Calculated properties

When an O atom (bonded to 3 Ga and 1 Zn; to 2 Ga and 1 Zn without the defect; 2.50 Å from the defect) at interstitial H (charge -1; as H on metal; nearest metals Ga at 1.7 Å, Ga at 2.0 Å, Ga at 2.5 Å, Zn at 2.9 Å and Ga at 3.1 Å) in amorphous Ga-Zn oxide (Ga:Zn = 5:1) is calculated with HSE06 on r²SCAN geometries (remark: such values missed their lab check; a learned potential made the glass; usually not the lowest form at this charge), the C_Q(¹⁷O) is 3.71 MHz.